DFT results

Compound  System  Method  Result
TS1 for Sc–N bond cleavage in Sc(OH)F(H₂O)-NHSc(OH)₂(H₂O) (ScN cluster model) by aqueous HF₂⁻  3 further explicit waters, etchant at 1 mol/L, a path on which the metal first binds the new group; at this point: Sc-F forms  B3LYP-D4/C-PCM  Sc(central)–N(leaving) bond length 2.175 Å; imaginary frequency (absolute value) 130 cm⁻¹; Sc-F distance (forming bond) 2.770 Å; angle between the incoming and leaving groups at the reaction center 73 °
reactant complex of the gas-phase protolysis Sc(Me-amd)Cp2 + CH3OH → Sc(CH3O)Cp2 + HMe-amd  singlet; HMe-amd: N,N'-dimethylacetamidine, Me-amd: N,N'-dimethylacetamidinate  ωB97X-D3(BJ)  interatomic distance R(Sc-N) for the bond cleaved during the reaction 2.19 Å; bond order (Mayer) of the Sc–N bond broken on going from reactants to products 1.08; interatomic distance R(H-O) for the bond cleaved during the reaction 0.97 Å; bond order (Mayer) of the H–O bond broken on going from reactants to products 0.93; Sc–O separation for the bond created by the reaction 4.38 Å; Mayer bond order of the new Sc–O bond made by the reaction 0.00